Computed values

Compound  Functional  Remark  Result
P-6m2 NbN(10-11) on Pbcn MgNb2O6(100)  r2SCAN+rVV10  this method failed a lab check: work of separation  interfacial work of separation 2.86 J m⁻²
iridium(001)/zirconium silicate (101) (zircon type)  r2SCAN+rVV10  this method failed a lab check: a work of adhesion's change between two substrates  interfacial work of separation 1.83 J m⁻²; work of adhesion (capped at twice the metal surface energy) 1.83 J m⁻²; Young–Dupré contact angle 119 °